DFT (PBEsol) predicts that rhombohedral Ga2CS [R3m] has a lattice parameter a of 3.504 Å and a c-axis length of 18.35 Å. r2SCAN meta-GGA gives a nanosheet of Zr4N4Cl3Br a lattice parameter a of 7.119 Å, a cell length b of 8.248 Å and a height difference Δz between the highest and lowest atoms of 5.821 Å.